Computed values

crystal & symmetry & system & theory & result \\
\hline
Cu2Te & Cmcm & - & r2SCAN meta-GGA & density of states within about 0.4 eV of the Fermi level 0.392 states/eV per atom \\
AuCuSn2 & P1 & neutral Cu interstitial, 24-atom cell & r2SCAN meta-GGA & density of states within about 0.4 eV of the Fermi level 0.351 states/eV per atom \\
Rh$_{2}$Sc$_{3}$Mg$_{3}$ & P-62m & - & rev-vdW-DF2 & density of states within about 0.4 eV of the Fermi level 0.747 states/eV per atom \\
GaCu$_{2}$Ti$_{3}$ & P4/mmm & Hg$_{\mathrm{Ga}}$ center, substitution level 1/4 & r2SCAN+SOC & density of states within about 0.4 eV of the Fermi level 1.069 states/eV per atom \\
IrMgGe & P4/nmm & Cu$_{\mathrm{Ir}}$ center, substitution level 1/8 & r2SCAN meta-GGA & density of states within about 0.4 eV of the Fermi level 0.410 states/eV per atom \\
AgGa6 & P4/mmm & Sn substituting for Ga (12-fold site), 1 in 24 & HSEsol & density of states within about 0.4 eV of the Fermi level 0.318 states/eV per atom \\
Rh3SmC & R-3m & - & PBEsol+U+D3(BJ)-ATM & density of states within about 0.4 eV of the Fermi level 0.655 states/eV per atom; spin polarisation near the Fermi level 57.25 %; largest spin moment on one atom 5.042 μB \\
La2Rh3ZnP4 & P-4m2 & neutral Rh vacancy (5-fold site), 30-atom cell & r2SCAN meta-GGA & density of states within about 0.4 eV of the Fermi level 0.340 states/eV per atom \\